Relaxed structures from a DFT study of interstitial Zn at the Ga core of the Frank partial of vacancy type in GaAs (F-43m)

They can include metastable forms and reference structures, such as a clean host or a free molecule. Learned potentials proposed many of the starting structures, and made any amorphous part.

The defect in the dipole's cell (As308Ga308Zn, charge -2), relaxed in r2SCAN:
617
Lattice="21.3215 -21.2769 -1.8854 20.0624 21.2769 1.9412 0 0 16.0337" pbc="T T T"
As 23.967 -11.863 0.048
Ga 26.285 -11.022 0.026
As 26.29 -8.565 0.028
Ga 28.535 -7.569 -0.002
As 33.085 -7.52 0.026
Ga 7.855 -6.625 0.043
Ga 35.291 -6.307 0.009
As 28.486 -5.158 -0.008
Ga 24.019 -4.509 0.031
As 7.906 -4.157 0.031
Ga 30.541 -3.845 0.021
As 35.298 -3.799 0.001
Ga 10.269 -3.603 -0.032
Ga 3.342 -2.95 0.028
Ga 37.614 -2.866 0.047
As 24.167 -2.08 0.022
Ga 26.487 -1.242 -0.018
As 3.488 -0.464 0.04
As 37.697 -0.352 0.045
As 19.096 -18.328 0.088
Ga 21.48 -17.571 0.091
As 21.58 -15.105 0.071
Ga 23.935 -14.326 0.058
Ga 16.964 -14.049 0.076
As 17.011 -11.591 0.069
Ga 19.357 -10.918 0.064
Ga 12.424 -10.377 0.077
As 19.385 -8.473 0.061
As 12.44 -7.924 0.089
Ga 21.709 -7.73 0.05
Ga 14.81 -7.372 0.059
As 21.716 -5.288 0.05
As 14.844 -4.943 0.061
Ga 17.193 -4.32 0.068
As 17.253 -1.904 0.094
Ga 19.574 -1.174 0.076
Ga 12.698 -0.588 0.096
Ga 14.963 2.11 0.219
Ga 30.282 -1.639 0.905
As 12.605 1.74 0.872
Ga 9.474 7.564 1.786
As 7.354 6.186 1.938
As 14.098 7.636 1.922
As 9.53 10.015 1.877
As 16.309 11.009 1.949
Ga 11.701 11.294 1.898
Ga 27.449 -14.292 2.034
As 27.454 -11.798 2.04
Ga 29.662 -10.65 2.014
As 29.702 -8.211 2.033
Ga 25.148 -7.753 2.038
As 25.136 -5.308 2.038
As 31.764 -4.569 2.048
Ga 27.397 -4.386 2.023
As 4.496 -3.827 2.031
Zn 34.047 -3.726 2.032
Ga 6.883 -3.154 2.033
As 27.683 -1.97 2.021
Ga 23.053 -1.257 2.046
As 7.164 -0.642 2.022
As 34.06 -0.015 1.999
Ga 4.802 0.325 2.019
Ga 38.933 0.459 2.049
As 23.012 1.176 2.045
Ga 31.916 1.324 2.017
Ga 25.33 1.936 2.034
As 4.961 2.825 2.009
Ga 7.369 3.615 2.016
As 32.179 3.733 2.03
Ga 34.581 4.114 2.024
As 25.32 4.351 2.025
As 18.547 4.519 2.044
Ga 27.665 4.93 2.021
Ga 20.836 5.3 2.027
As 34.675 6.592 2.011
As 27.725 7.369 2.006
As 20.849 7.741 1.994
Ga 30.096 7.898 2.009
Ga 23.164 8.478 1.998
Ga 16.341 8.571 1.963
As 30.116 10.353 2
As 23.185 10.924 1.983
Ga 25.523 11.611 1.989
Ga 18.609 11.864 1.963
As 25.555 14.06 1.977
As 18.63 14.32 1.954
Ga 20.967 15.107 1.965
As 21.036 17.568 1.955
As 22.67 -18.402 2.1
Ga 17.946 -17.45 2.096
As 25.109 -15.145 2.066
As 18.071 -14.974 2.08
Ga 20.428 -14.254 2.077
As 20.481 -11.793 2.067
As 13.546 -11.298 2.072
Ga 22.816 -11.029 2.056
Ga 15.9 -10.687 2.075
As 22.839 -8.575 2.053
As 15.923 -8.24 2.075
Ga 18.273 -7.604 2.068
As 8.95 -7.547 2.055
Ga 31.862 -6.974 2.051
Ga 11.3 -6.945 2.064
As 18.3 -5.17 2.072
As 11.316 -4.463 2.069
Ga 20.617 -4.44 2.059
Ga 13.727 -4.104 2.066
As 20.724 -2.007 2.062
As 13.705 -1.711 2.075
Ga 16.086 -1.076 2.081
As 16.265 1.313 2.094
Ga 18.535 2.089 2.063
Ga 14 5.247 2.128
As 11.573 4.737 2.533
Ga 32.599 -1.766 3.228
Ga 30.045 -1.633 3.37
As 12.749 1.5 3.387
As 10.85 6.872 3.661
Ga 12.903 8.259 3.905
As 12.895 10.683 3.924
As 15.142 14.228 3.938
As 17.494 17.599 3.942
As 19.957 20.883 3.945
Ga 26.269 -11.029 4.048
As 12.441 -7.914 4.045
Ga 28.5 -7.556 4.041
Ga 3.341 -2.953 4.026
Ga 19.573 -1.167 4.048
As 3.492 -0.469 3.998
As 37.682 -0.346 4.044
Ga 1.149 0.4 3.993
As 30.596 0.636 4.016
Ga 35.35 0.616 4.01
Ga 21.88 2.012 4.048
Ga 15.048 2.106 4.028
As 8.551 2.621 4.044
Ga 3.737 3.656 3.994
As 21.926 4.45 4.037
Ga 24.237 5.184 4.043
Ga 17.44 5.339 4.046
As 31.202 7.013 4.037
Ga 33.576 7.522 4.022
As 24.275 7.619 4.002
As 17.443 7.77 3.987
Ga 26.613 8.281 3.991
Ga 19.738 8.584 3.998
As 26.637 10.718 3.988
As 19.746 11.033 3.975
Ga 29.007 11.271 4.003
Ga 15.129 11.755 3.951
Ga 22.071 11.799 3.983
As 22.113 14.257 3.971
Ga 24.464 14.976 3.982
Ga 17.451 15.125 3.955
Ga 19.856 18.403 3.953
As 19.102 -18.335 4.099
Ga 21.484 -17.577 4.106
As 21.576 -15.112 4.084
Ga 23.93 -14.334 4.075
Ga 16.945 -14.078 4.083
As 23.955 -11.87 4.064
As 17.001 -11.615 4.076
Ga 19.348 -10.931 4.072
Ga 12.429 -10.367 4.062
As 26.271 -8.572 4.051
As 19.382 -8.483 4.07
Ga 21.707 -7.738 4.061
As 33.094 -7.545 4.062
Ga 14.808 -7.353 4.085
Ga 7.847 -6.621 4.059
Ga 35.297 -6.324 4.095
As 21.718 -5.294 4.062
As 28.438 -5.161 4.069
As 14.835 -4.918 4.093
Ga 24.022 -4.515 4.055
Ga 17.189 -4.317 4.075
As 7.89 -4.149 4.062
Ga 30.511 -3.891 4.083
As 35.315 -3.814 4.081
Ga 37.623 -2.862 4.059
As 24.164 -2.085 4.068
As 17.253 -1.9 4.062
Ga 26.486 -1.257 4.072
Ga 12.703 -0.782 4.132
Ga 8.239 0.122 4.146
As 26.412 1.135 4.056
As 19.575 1.263 4.09
As 35.633 3.133 4.05
As 28.744 4.131 4.055
As 15.177 4.496 4.088
Ga 31.119 4.57 4.078
Ga 10.258 -3.627 4.175
Ga 11.029 3.091 4.25
As 10.345 -1.21 4.813
Ga 28.613 1.832 4.82
Ga 9.557 7.325 5.786
As 9.594 9.861 5.83
As 7.343 6.149 5.901
As 13.998 7.505 5.94
Ga 11.704 11.264 5.944
Ga 27.488 -14.304 6.048
As 27.483 -11.802 6.037
Ga 29.713 -10.668 5.954
As 29.765 -8.199 6.004
Ga 31.898 -6.819 6.039
As 4.46 -3.841 6.04
Ga 34.036 -2.975 6.005
As 34.129 -0.323 6.016
Ga 4.656 0.346 6.028
Ga 38.94 0.453 6.044
Ga 31.944 0.92 6.037
As 4.944 2.827 5.997
As 32.166 3.467 6.042
Ga 7.369 3.606 6.016
As 25.347 4.333 6.034
Ga 27.673 5.065 6.033
Ga 20.818 5.29 6.04
As 34.648 6.56 6.033
As 27.707 7.467 6.019
As 20.86 7.733 5.997
Ga 30.095 7.925 6.034
Ga 16.253 8.502 5.981
Ga 23.172 8.481 6.003
As 30.121 10.372 6.016
As 23.185 10.925 5.989
As 16.284 10.962 5.962
Ga 25.527 11.593 5.997
Ga 18.587 11.84 5.975
As 25.554 14.047 5.989
As 18.621 14.304 5.961
Ga 20.959 15.099 5.97
As 21.033 17.563 5.96
As 22.685 -18.401 6.113
Ga 17.925 -17.482 6.1
As 25.131 -15.143 6.075
As 18.052 -15 6.089
Ga 20.411 -14.269 6.085
As 20.469 -11.806 6.078
As 13.526 -11.291 6.081
Ga 22.803 -11.036 6.068
Ga 15.889 -10.714 6.08
As 22.828 -8.582 6.068
As 15.917 -8.271 6.076
Ga 25.136 -7.756 6.058
As 8.962 -7.551 6.063
Ga 18.263 -7.618 6.075
Ga 11.347 -7.073 6.076
As 25.118 -5.313 6.073
As 18.286 -5.185 6.076
As 11.401 -4.647 6.082
Ga 20.602 -4.454 6.065
Ga 27.369 -4.375 6.099
As 31.872 -4.327 6.053
Ga 13.738 -4 6.099
Ga 6.825 -3.154 6.062
As 20.66 -2.021 6.063
As 13.85 -1.558 6.138
Ga 22.98 -1.265 6.05
Ga 16.202 -1.033 6.079
As 6.916 -0.626 6.083
As 22.952 1.166 6.053
As 16.064 1.368 6.133
Ga 25.242 1.895 6.052
Ga 18.399 2.105 6.077
Ga 34.531 4.078 6.05
As 18.517 4.53 6.069
Ga 13.904 5.06 6.075
As 27.648 -1.965 6.158
As 12.108 3.422 6.386
As 10.377 -1.173 7.34
Ga 28.599 1.811 7.294
As 10.701 6.849 7.843
Ga 29.525 -1.71 7.91
Ga 12.84 8.167 7.946
Ga 26.284 -11.032 8.046
Ga 28.541 -7.614 8.03
As 7.906 -4.153 8.047
As 35.263 -3.739 8.044
Ga 10.27 -3.601 7.984
Ga 3.345 -2.95 8.046
Ga 8.327 0.219 7.962
Ga 1.149 0.402 8.03
As 30.535 0.489 8.021
Ga 35.342 0.514 8.044
As 8.58 2.827 8.044
As 35.611 3.058 8.039
Ga 3.76 3.659 8.004
As 28.731 4.119 8.02
As 21.927 4.451 8.04
Ga 31.119 4.494 8.031
Ga 24.234 5.189 8.017
As 31.198 6.959 8.027
Ga 33.557 7.52 8.031
As 24.269 7.623 8.014
As 17.453 7.769 7.982
Ga 26.606 8.281 8.037
Ga 19.745 8.58 7.992
As 12.887 10.616 7.952
As 26.632 10.716 8.014
As 19.748 11.028 7.98
Ga 28.999 11.272 8.016
Ga 15.121 11.715 7.972
Ga 22.07 11.794 7.989
As 15.159 14.19 7.978
As 22.104 14.25 7.978
Ga 24.451 14.966 7.986
Ga 17.46 15.124 7.965
As 17.503 17.6 7.954
Ga 19.868 18.404 7.966
As 19.982 20.884 7.952
As 19.098 -18.338 8.105
Ga 21.482 -17.575 8.108
As 21.576 -15.111 8.088
Ga 23.932 -14.33 8.076
Ga 16.931 -14.096 8.093
As 23.964 -11.869 8.066
As 16.989 -11.629 8.087
Ga 19.335 -10.944 8.082
Ga 12.416 -10.381 8.094
As 26.288 -8.578 8.052
As 19.366 -8.496 8.08
As 12.434 -7.928 8.105
Ga 21.689 -7.751 8.072
As 33.076 -7.484 8.053
Ga 14.804 -7.378 8.074
Ga 7.854 -6.62 8.059
Ga 35.27 -6.271 8.066
As 21.686 -5.31 8.076
As 28.52 -5.215 8.054
As 14.837 -4.948 8.075
Ga 23.982 -4.533 8.074
Ga 17.184 -4.324 8.08
Ga 30.565 -3.869 8.061
Ga 37.618 -2.854 8.064
As 24.031 -2.103 8.087
As 17.232 -1.907 8.098
Ga 26.311 -1.291 8.074
Ga 19.545 -1.172 8.073
Ga 12.701 -0.588 8.109
As 3.488 -0.464 8.057
As 37.701 -0.352 8.058
As 26.385 1.112 8.051
As 19.572 1.258 8.051
Ga 21.874 2.015 8.056
As 15.12 4.511 8.119
Ga 17.396 5.34 8.079
Ga 14.964 2.11 8.233
Ga 10.73 4.352 8.159
As 12.606 1.74 8.886
Ga 9.474 7.566 9.803
As 14.105 7.628 9.949
As 9.532 10.019 9.889
Ga 11.694 11.313 9.934
Ga 29.69 -10.627 10.031
As 29.765 -8.173 10.048
Ga 27.419 -4.362 10.045
As 4.5 -3.826 10.048
As 27.736 -1.941 10.049
As 7.166 -0.641 10.039
As 34.062 -0.315 10.047
Ga 4.804 0.326 10.036
As 4.963 2.826 10.025
As 32.143 3.464 10.042
Ga 7.371 3.615 10.034
Ga 34.525 4.032 10.04
As 25.301 4.36 10.042
Ga 27.648 4.928 10.043
Ga 20.834 5.3 10.044
As 7.356 6.187 9.955
As 34.636 6.527 10.029
As 27.718 7.367 10.025
As 20.848 7.74 10.009
Ga 30.093 7.882 10.028
Ga 23.161 8.481 10.014
Ga 16.348 8.56 9.986
As 30.112 10.341 10.017
As 23.184 10.927 9.998
As 16.319 10.998 9.978
Ga 25.521 11.613 10.006
Ga 18.615 11.861 9.983
As 25.555 14.062 9.994
As 18.637 14.318 9.973
Ga 20.972 15.106 9.983
As 21.041 17.567 9.975
As 22.673 -18.401 10.116
Ga 17.926 -17.486 10.108
As 25.113 -15.142 10.082
As 18.054 -15.004 10.096
Ga 20.415 -14.27 10.093
Ga 27.455 -14.283 10.051
As 20.473 -11.807 10.084
As 27.471 -11.786 10.056
As 13.533 -11.315 10.084
Ga 22.81 -11.035 10.072
Ga 15.887 -10.704 10.088
As 22.837 -8.58 10.07
As 15.909 -8.255 10.09
Ga 25.149 -7.751 10.057
Ga 18.257 -7.617 10.083
As 8.947 -7.545 10.069
Ga 11.297 -6.944 10.08
Ga 31.902 -6.793 10.057
As 25.151 -5.304 10.059
As 18.274 -5.183 10.088
As 11.314 -4.462 10.086
Ga 20.586 -4.451 10.077
As 31.892 -4.29 10.059
Ga 13.725 -4.105 10.082
Ga 6.886 -3.153 10.05
Ga 34.056 -2.956 10.052
As 20.631 -2.015 10.079
As 13.702 -1.712 10.091
Ga 22.921 -1.242 10.066
Ga 16.082 -1.077 10.097
Ga 38.939 0.455 10.061
Ga 31.848 0.961 10.051
As 22.987 1.186 10.064
As 16.263 1.311 10.109
Ga 25.31 1.949 10.055
Ga 18.532 2.087 10.079
As 18.546 4.515 10.059
Ga 14.003 5.24 10.151
As 11.574 4.738 10.552
As 12.749 1.499 11.403
As 10.85 6.875 11.678
Ga 12.904 8.261 11.924
As 12.897 10.689 11.944
Ga 28.52 -7.579 12.04
As 28.513 -5.19 12.042
Ga 3.345 -2.953 12.042
As 24.036 -2.103 12.041
Ga 26.319 -1.295 12.037
As 3.494 -0.469 12.015
Ga 1.152 0.401 12.01
Ga 35.345 0.508 12.047
Ga 15.05 2.098 12.047
As 35.609 3.054 12.046
Ga 3.741 3.659 12.011
As 31.198 6.95 12.031
Ga 33.559 7.502 12.03
As 24.271 7.625 12.02
As 17.452 7.758 12.006
Ga 26.609 8.281 12.007
Ga 19.742 8.58 12.017
As 26.635 10.719 12.004
As 19.753 11.03 11.993
Ga 29.004 11.274 12.013
Ga 15.132 11.759 11.969
Ga 22.076 11.798 12.001
As 15.146 14.238 11.957
As 22.118 14.255 11.989
Ga 24.467 14.977 12
Ga 17.459 15.128 11.971
As 17.493 17.599 11.958
Ga 19.859 18.401 11.97
As 19.962 20.88 11.962
As 19.103 -18.336 12.116
Ga 21.485 -17.577 12.12
As 21.577 -15.111 12.099
Ga 23.931 -14.333 12.089
Ga 16.942 -14.084 12.096
As 23.958 -11.869 12.079
As 16.996 -11.621 12.089
Ga 26.273 -11.029 12.06
Ga 19.342 -10.937 12.087
Ga 12.427 -10.369 12.073
As 26.281 -8.574 12.061
As 19.372 -8.491 12.084
As 12.438 -7.916 12.06
Ga 21.695 -7.748 12.073
As 33.075 -7.486 12.063
Ga 14.804 -7.356 12.1
Ga 7.848 -6.62 12.076
Ga 35.273 -6.277 12.071
As 21.693 -5.308 12.072
As 14.828 -4.921 12.111
Ga 23.991 -4.532 12.053
Ga 17.18 -4.319 12.095
As 7.892 -4.149 12.079
Ga 30.568 -3.86 12.054
As 35.277 -3.745 12.057
Ga 37.628 -2.853 12.076
As 17.232 -1.902 12.09
Ga 19.543 -1.164 12.085
As 37.704 -0.351 12.065
As 30.545 0.488 12.087
As 26.392 1.108 12.054
As 19.566 1.265 12.112
Ga 21.87 2.018 12.071
As 8.551 2.621 12.062
As 28.732 4.106 12.063
As 15.183 4.486 12.108
As 21.92 4.454 12.057
Ga 31.118 4.484 12.054
Ga 24.229 5.191 12.062
Ga 17.445 5.329 12.065
Ga 10.26 -3.626 12.193
Ga 29.528 -1.704 12.19
Ga 12.706 -0.782 12.152
Ga 8.24 0.122 12.164
Ga 11.029 3.091 12.267
As 10.347 -1.21 12.833
Ga 28.606 1.805 12.817
Ga 9.557 7.33 13.803
As 7.343 6.152 13.918
As 9.596 9.872 13.852
Ga 11.691 11.299 13.942
Ga 29.715 -10.662 13.979
As 29.769 -8.19 14.022
Ga 27.38 -4.371 14.016
As 27.661 -1.962 13.951
Ga 4.656 0.346 14.046
Ga 25.246 1.898 14.048
As 4.945 2.828 14.015
As 32.163 3.453 14.048
Ga 7.369 3.608 14.033
Ga 34.526 4.071 14.035
As 25.348 4.335 14.044
Ga 27.677 5.057 14.046
As 34.645 6.553 14.035
As 14.003 7.497 13.952
As 27.707 7.461 14.028
As 20.863 7.733 14.019
Ga 30.095 7.92 14.018
Ga 16.258 8.494 13.993
Ga 23.173 8.481 14.024
As 30.12 10.369 14.017
As 23.187 10.924 14.009
As 16.293 10.953 13.968
Ga 25.529 11.593 14.015
Ga 18.593 11.838 13.99
As 25.555 14.048 14.007
As 18.626 14.303 13.976
Ga 20.964 15.098 13.986
As 21.038 17.562 13.974
As 22.683 -18.399 14.13
Ga 17.943 -17.451 14.112
As 25.131 -15.141 14.091
As 18.067 -14.975 14.105
Ga 20.423 -14.255 14.101
Ga 27.488 -14.302 14.065
As 20.477 -11.795 14.092
As 27.484 -11.798 14.053
As 13.533 -11.279 14.092
Ga 22.81 -11.028 14.082
Ga 15.896 -10.704 14.093
As 22.834 -8.575 14.077
As 15.921 -8.262 14.092
Ga 25.141 -7.751 14.063
As 8.963 -7.555 14.077
Ga 18.267 -7.612 14.091
Ga 11.348 -7.075 14.093
Ga 31.899 -6.799 14.068
As 25.127 -5.309 14.053
As 18.287 -5.181 14.094
As 11.401 -4.648 14.101
Ga 20.602 -4.45 14.082
As 31.879 -4.299 14.067
Ga 13.738 -4.001 14.119
As 4.461 -3.842 14.057
Ga 6.826 -3.155 14.08
Ga 34.059 -2.993 14.073
As 20.66 -2.018 14.088
Ga 22.98 -1.263 14.077
Ga 16.202 -1.035 14.114
As 6.916 -0.627 14.099
As 34.134 -0.337 14.062
Ga 38.947 0.453 14.078
Ga 31.955 0.899 14.077
As 22.956 1.168 14.069
Ga 18.4 2.103 14.102
As 18.519 4.528 14.092
Ga 13.906 5.054 14.09
Ga 20.82 5.289 14.064
As 13.85 -1.559 14.163
As 16.064 1.365 14.155
As 12.108 3.417 14.403
Ga 28.638 1.807 15.294
As 10.375 -1.174 15.36
As 10.701 6.85 15.857
Ga 12.838 8.172 15.946
As 12.885 10.623 15.94
As 15.157 14.193 15.942
Ga 8.325 0.218 15.979
Ga 1.149 0.403 16.05
Ga 35.373 0.603 16.029
As 26.418 1.146 16.045
As 35.631 3.125 16.033
Ga 3.759 3.66 16.021
As 28.748 4.121 16.027
Ga 31.121 4.565 16.009
Ga 24.242 5.182 16.036
As 31.201 7.01 16.02
Ga 33.57 7.534 16.037
As 24.274 7.618 16.032
As 17.453 7.77 15.999
Ga 19.745 8.581 16.01
As 26.634 10.714 16.029
As 19.749 11.029 15.998
Ga 29.002 11.267 16.026
Ga 15.12 11.719 15.96
Ga 22.071 11.794 16.008
As 22.105 14.25 15.997
Ga 24.452 14.965 16.004
Ga 17.459 15.123 15.975
As 17.502 17.599 15.968
Ga 19.868 18.403 15.976
As 19.987 20.883 15.97
As 30.614 0.596 16.098
As 19.582 1.257 16.074
Ga 21.885 2.01 16.076
As 8.579 2.827 16.061
As 21.934 4.447 16.061
As 15.12 4.51 16.136
Ga 17.396 5.341 16.098
Ga 26.612 8.277 16.05
Ga 10.73 4.352 16.174
